## AuHf2 (space group I4/mmm, #139), +2.4% biaxial strain in the (001) plane
DFT (LDA) results
calculated VBM–CBM gap: 0.00 eV

## YTlTe2 (space group R-3m, #166), on the lattice of KYTe2
DFT (PBEsol) results
hole eff. mass (directional harmonic avg.): 0.194 m₀

## cubic perovskite KTO, -1% biaxial strain in the (001) plane
DFT (PBE) results
elastic strain energy: 3.758 meV per atom
mean biaxial stress (tension positive): -4.959 GPa

## AlCaSiH (space group P3m1, #156), -3% biaxial strain in the (0001) plane, other dimensions held
DFT (PBEsol) results
elastic strain energy: 21.14 meV per atom
mean biaxial stress (tension positive): -7.182 GPa

## HfZr2C2N (space group P3m1)
DFT (r2SCAN) results
C33: 483.5 GPa
C44: 188.3 GPa
ħω_p (directional average): 5.209 eV
Drude ħω_p (ab-plane component): 5.715 eV
c-axis unscreened plasma energy: 4.008 eV
ρ_0λ averaged over transport directions: 16.40 10⁻¹⁶ Ω m²

## PtCoO2 (space group R-3m), +4.5% biaxial strain in the (0001) plane
CHGNet 0.3.0 (machine-learned potential) results
elastic strain energy: 24.50 meV per atom
mean biaxial stress (tension positive): 5.908 GPa

## AuCu2In (space group P-3m1)
DFT (PBE) results
cell volume per atom: 16.7 Å^3/atom

## tetragonal platinum(II) sulfide, -2.25% uniaxial strain along [001], other dimensions held
DFT (LDA) results
elastic strain energy: 10.46 meV per atom
uniaxial stress σ (positive in tension): -8.376 GPa